crystal & symmetry & system & functional & remark & result \\
\hline
Ti4CN & C2/m & (100) surface, 8.9 Å film & PBE & - & density of states within about 0.2 eV of the Fermi level 0.867 states/eV per atom \\
AgInNi(11-20) surface & No. 156 & 4.4 Å slab & PBEsol & - & density of states within about 0.2 eV of the Fermi level 0.655 states/eV per atom \\
AuGa2(110) surface & No. 225 & 6.6 Å slab & PBE+D3 & doubtful & density of states within about 0.2 eV of the Fermi level 0.375 states/eV per atom \\
CoPd(100) surface & No. 59 & 7.9 Å slab & optB88-vdW & - & density of states within about 0.2 eV of the Fermi level 1.102 states/eV per atom; spin polarisation near the Fermi level -74.96 %; largest spin moment on one atom 2.033 μB \\
BFe & - & (010) film, thickness ~7 Å, Co replacing the outermost Fe atoms & PBE & - & density of states within about 0.2 eV of the Fermi level 0.812 states/eV per atom; spin polarisation near the Fermi level -61.20 %; largest spin moment on one atom 1.305 μB \\
CrB-type YGe & Cmcm & (010) surface, 21.5 Å film & PW91 & - & density of states within about 0.2 eV of the Fermi level 0.554 states/eV per atom \\
C16 NiZr2(101) surface & - & 6.1 Å slab & r2SCAN & - & density of states within about 0.2 eV of the Fermi level 1.107 states/eV per atom \\
Al6Co(001) surface & No. 12 & 19.0 Å slab & PBE & - & density of states within about 0.2 eV of the Fermi level 0.482 states/eV per atom \\
S2Ta & No. 166 & - & optB88-vdW & - & density of states within about 0.2 eV of the Fermi level 0.543 states/eV per atom \\
AlCoCu & No. 216 & - & PBEsol & - & density of states within about 0.2 eV of the Fermi level 1.040 states/eV per atom; mean Fermi velocity 2.601 10⁵ m/s; spin polarisation near the Fermi level -40.59 %; largest spin moment on one atom 0.657 μB \\
Mo2Re(100) surface & No. 69 & 7.8 Å slab & r2SCAN & - & density of states within about 0.2 eV of the Fermi level 1.074 states/eV per atom \\
TiWRu2 & P4/mmm & - & LDA & - & density of states within about 0.2 eV of the Fermi level 0.722 states/eV per atom; mean Fermi velocity 4.523 10⁵ m/s \\
MoP4(001) surface & No. 15 & 10.8 Å slab & PBEsol & - & density of states within about 0.2 eV of the Fermi level 0.297 states/eV per atom \\
RhSi(001) surface & No. 14 & 7.7 Å slab & PBEsol & - & density of states within about 0.2 eV of the Fermi level 0.397 states/eV per atom \\
InTe & - & (001) film, about 9 Å thick & RPBE & - & density of states within about 0.2 eV of the Fermi level 0.418 states/eV per atom \\
L12 Co3Ta(111) surface & - & 8.3 Å slab & PBEsol & - & density of states within about 0.2 eV of the Fermi level 1.585 states/eV per atom \\
ordered Ba0.5Sr0.5PtSb3(110) surface & No. 38 & 8.0 Å slab & PBE & doubtful & density of states within about 0.2 eV of the Fermi level 0.486 states/eV per atom \\
dhcp Cu(0001) surface & - & 18.7 Å slab & MS2 & - & density of states within about 0.2 eV of the Fermi level 0.325 states/eV per atom \\
InLu2Pd2 & No. 127 & - & LDA (VWN) & doubtful & density of states within about 0.2 eV of the Fermi level 0.567 states/eV per atom \\
B27 SiTi(100) surface & - & 9.8 Å slab & vdW-DF-C09 & - & density of states within about 0.2 eV of the Fermi level 0.564 states/eV per atom \\